Simulation summary

## InGaZnO4 (IGZO) [No. 10], technetium dopant on a gallium site, Ga and Zn ordered in rows, charge 0, spin 2, about Cs symmetry, nucleus: Tc with 5 O at 2.00 to 2.20 Å, part of the defect and with the most spin
r2SCAN on HSE06 geometries results
net spin on the atom (in its Voronoi cell): 3.143 electrons

## planar-constrained hexagonal h-GaN with 16.7% of the cations replaced by Mg and 16.7% by Si, on a wurtzite-phase (0001) template at +2% epitaxial strain, single quasirandom Ga₃₂Mg₈Si₈N₄₈ supercell
r2SCAN+rVV10 results
remark: not checked against measurements
lattice constant a: 3.228 Å
lattice constant c: 4.726 Å

## bilayer of H-MoSTe (Te-Mo-S from the bottom) on H-MoSTe (S-Mo-Te from the bottom) sliding from AbA BcB to AbA CaC stacking, stacking written from the bottom layer up, anion sites capitalized
rev-vdW-DF2 results
remark: not checked against measurements; sensitive to the choice of valence shells
energy of a shear domain wall (Frenkel-Kontorova model): 0.840 eV/nm
energy of a tensile domain wall (Frenkel-Kontorova model): 1.338 eV/nm
width of a tensile domain wall (Frenkel-Kontorova model): 6.43 nm

## bond scission SiH₃CH₃* → SiH₂CH₃* + H* on Ru/Si-terminated CsCl-structure RuSi(110) bearing 3.1 coadsorbed PF₃ per nm², cell cross-section 0.97 nm^2
harmonic transition-state theory on rev-vdW-DF2 results
remark: this method missed its lab check on clean surfaces' barriers; it may split as it lands
log10 of the forward rate constant in s⁻¹ (200 °C): 10.7
log10 of the forward rate constant in s⁻¹ (300 °C): 11.2
log10 of the forward rate constant in s⁻¹ (400 °C): 11.5

## BSG (Si₃₀B₈O₇₂, B:Si = 4:15), reaction Si-O + NH3 → Si-NH2 + H-O of one molecule with one Si-O bond, averaged over 3 representative bonds
PBE0-D3(BJ) on r2SCAN+rVV10 geometries results
remark: barely checked against measurements; the glass is a bond-switching model; probably about 0.2 eV too low, to judge by coupled cluster on molecules
transition-state energy (relative to the free gas and the empty glass): 1.58 eV

## CH3CH2OH adsorbed on Ir(111) precovered with 7.8 CO per nm², 1.03 nm² cell
optB88-vdW//rev-vdW-DF2 results
remark: the same calculation in rev-vdW-DF2 missed its lab check on clean surfaces; the layer rearranges into a higher form than its reference, and a lower one may exist
adsorption energy (negative if bound): -0.64 eV
change in adsorption energy from the clean surface (positive if weaker): 0.19 eV

## homogeneous gas-phase protolytic reaction between HfI₄ and CH₃SH producing Hf(CH₃S)I₃ and HI
ωB97M-V//ωB97X-D3(BJ) results
remark: this method missed its lab check on activation energies
activation enthalpy at 298 K (from separated reactants, singlet path): 64.1 kJ/mol

## amorphous multicomponent oxide with In, Ga and Zn cations in a mole ratio of 5:1:6, Zn atom (bonded to 5 O; to 4 O without the defect; 2.68 Å from the defect) at interstitial H (charge -1; as a hydroxyl; nearest metals In at 2.7 Å, Zn at 2.7 Å, Ga at 2.8 Å, Zn at 2.8 Å and Zn at 3.3 Å)
DFT-r2SCAN results
remark: such values missed their lab check; a learned potential made the glass; it may ionize in a larger cell; metals trap two of the electrons, and in HSE06 such forms are almost never as stable as charge +1
quadrupole coupling C_Q of ⁶⁷Zn: -14.2 MHz
field-gradient asymmetry η: 0.65

## cubic Y₂O₃, nearest-neighbor Oᵢ–Zr_Y pair, q = +1, 6-fold coordinated Y site, host Y–O bond lengths 2.25–2.33 Å
DFT-r2SCAN results
Bader charge of O (one atom 4.1 Å from the defect's centre): -1.47 e
Bader charge of Y (one atom 4.5 Å from the defect's centre): 2.21 e

## MoC [P6̄m2], Ni_Mo
RPBE on r2SCAN geometries results
remark: not checked against measurements
solution energy (against bulk Ni and bulk Mo): 2.90 eV

## reactant complex of the gas-phase protolysis CoCl₂ + CH₃CH(CH₃)OH → Co(CH₃CH(CH₃)O)Cl + HCl, spin-3/2 state
ωB97X-D3(BJ) results
Co-Cl distance (bond that the reaction breaks): 2.16 Å
Co-Cl Mayer bond order (bond that the reaction breaks): 0.94
H-O distance (bond that the reaction breaks): 0.97 Å
H-O Mayer bond order (bond that the reaction breaks): 0.94
Co-O distance (bond that the reaction forms): 2.05 Å
Co-O Mayer bond order (bond that the reaction forms): 0.32

## α-quartz SiO₂, nearest-neighbor Hᵢ–F_O pair, N↑ − N↓ equivalent to 1 μB at q = +1 and 0 μB at q = 0
HISS results
remark: one charge is never the lowest (negative U); from an extrapolated curve; such values missed their lab check
relaxation energy (charge +1, from the geometry of charge 0): 2.42 eV

## Al(dmap)I adsorbed on Al/Cu-terminated θ-CuAl2(101), dmap: 1-dimethylamino-2-propoxide
rev-vdW-DF2 results
net Bader charge on the adsorbate: 0.23 e
work function change on adsorption (one adsorbate per 1.41 nm²): -1.20 eV
highest harmonic wavenumber of the adsorbate: 3049 cm-1

## O vacancy in the near-interface region of crystalline monoclinic ZrO₂(001) on amorphous SiO₂, within a-SiO₂, 6.2 Å beyond interface 2, first shell of 2 Si
DFT-HSE06 results
remark: one site in one model; includes a wider rearrangement of the stack; not converged with the cell's size; this method missed its lab check
transition level above valence band of monoclinic ZrO2 (+2/0): 2.76 eV
transition level below conduction band of monoclinic ZrO2 (+2/0): 2.45 eV
transition level above valence band of amorphous SiO2 (+2/0): 3.37 eV
transition level below conduction band of amorphous SiO2 (+2/0): 4.10 eV

## clean (110) InP, reaction In(CH3)3(g) → In(CH3)2* + CH3* (dissociative adsorption; In(CH3)2 goes to the P atom and CH3 to the In atom) at two top atoms that face each other across a trough (bare In and bare P), slab area 1.47 nm² per cell
RPBE//r2SCAN+rVV10 results
remark: not checked against measurements
adsorption energy before reaction (negative if bound): -0.09 eV
reaction energy (from the separated reactants to the product): -0.20 eV

## neutral Ge–Si bond hydrolysis in Ge(SiH₃)(OH)₂–SiH₃ (SiGe cluster model) in water, pure water, 2 explicit water molecules added, direct reaction, no adduct formed
PBE0-D3(BJ)/SMD//B3LYP-D4 results
remark: this method missed its lab check; ωB97M-V's barriers for Ge and SiGe are far above those from measured etch rates
Gibbs energy barrier at 25 °C (largest rise from the reactants or any minimum reached first): 158.4 kJ/mol
log10 of the Eyring rate per bond in s⁻¹ (25 °C, in pure water): -14.9

## aqueous conversion of [Sn(C6H6O7)(H2O)] (distorted seesaw, singlet, ligand bound by 1 alcohol OH and 2 carboxyl O, protonated at carboxyl O and coordinated alcohol O) to [Sn(C6H6O7)(H2O)] (seesaw, singlet, ligand bound by 1 alcohol O and 2 carboxyl O, protonated at carboxyl O ×2), ligand, in any protonation state: citrate
LC-ωPBE-D3(BJ)/SMD//B3LYP-D4 with no outer waters results
remark: not checked against measurements
standard Gibbs energy change at 25 °C: -2.9 kJ/mol

## gas-phase protolysis Pt(CH3)3Cp + CH3SH → Pt(CH3S)(CH3)2Cp + CH4
ωB97M-V//ωB97X-D3(BJ) results
remark: this method missed its lab check on transition metals' reaction enthalpies
reaction enthalpy at 298 K: -66.8 kJ/mol
Gibbs energy of reaction at 100 °C and 1 bar: -51.8 kJ/mol
Gibbs energy of reaction at 200 °C and 1 bar: -48.0 kJ/mol
Gibbs energy of reaction at 300 °C and 1 bar: -44.2 kJ/mol
Gibbs energy of reaction at 400 °C and 1 bar: -40.4 kJ/mol

## near-interfacial oxygen vacancy in the SiO₂/GaN(11̄00) system, a-SiO₂ side, 0.7 Å from interface 1, local coordination 1 Ga + 1 Si
DFT-HSE06 results
remark: one site in one model
net spin moment (charge state +2): 0.00 μB
shortest distance across the vacancy, Si-Ga (charge state +2): 2.73 Å

## ZrO₂(001) (monoclinic, hydroxylated, 7.5 bridging OH/nm²), band of the bend of OH bonded to two Zr (the 2nd highest in wavenumber of 4 such; one mode per cell) at the reacting site before the step O-H* + SiMe3(NMe2) → O-SiMe3* + HNMe2, supercell cross-section 1.1 nm²
DFT-PBEsol results
remark: such values missed their lab check in r2SCAN+rVV10
harmonic wavenumber: 650 cm-1

## elementary step HCOOH* → CHOH* + O* on Ru(0001) precovered with 1.9 cyclopentadienyl groups per nm², cell cross-section 1.59 nm^2
rev-vdW-DF2 results
remark: this method missed its lab check on clean surfaces' barriers; the clean surface's cell may differ in width
energy of the transition state less that on the clean surface, both relative to the gas: 0.21 eV

## h-BN, nearest-neighbor V_B–N_B pair, at the measured lattice, charge 0, spin 1/2, about Cs symmetry, nucleus: N with 2 B at 1.38 to 1.40 Å, 2.47 Å from the atom with the most spin
DD-PBE0 on HSE06 geometries results
isotropic ¹⁴N hyperfine coupling a: 102 MHz
axial ¹⁴N hyperfine coupling b (A∥ = a + 2b): 18.9 MHz
quadrupole coupling eQVzz/h of ¹⁴N: 0.76 MHz
net spin on the atom (in its Voronoi cell): 0.386 electrons

## amorphous In-Ga-Zn oxide (In:Ga:Zn = 2:3:1), O atom (bonded to 2 Ga and 2 Zn; 2.81 Å from the defect) at an O vacancy with one H 5.5 Å away (charge +1; as H on metal; the missing O was bonded to 1 In and 2 Ga; the metals nearest to the vacant site are Ga at 1.8 Å, Ga at 2.1 Å, In at 2.3 Å, Ga at 2.8 Å and Ga at 3.3 Å)
DFT-r2SCAN results
remark: not checked against measurements; a learned potential made the glass; without the cell's charged background, about 0.2 eV higher per unit of positive charge; with the core hole its sign may differ
initial-state O 1s binding-energy shift (relative to its element's mean in the defect-free film): 0.77 eV
initial-state O 1s binding-energy shift (relative to the same atom without the defect): 0.22 eV

## InGaZnO₄ in the R3m structure with 11.1% Sb occupancy of the Zn positions (dopant density 1.4×10²¹ cm⁻³), Ga/Zn layer-ordered crystal, periodic neutral dopants on Cs sites, pristine r2SCAN cell, no SOC
LAK on r2SCAN geometries results
remark: not checked against measurements; another form is close in energy, and other methods may prefer it
Fermi level above the conduction band edge (undoped host with as many electrons in jellium): 1.312 eV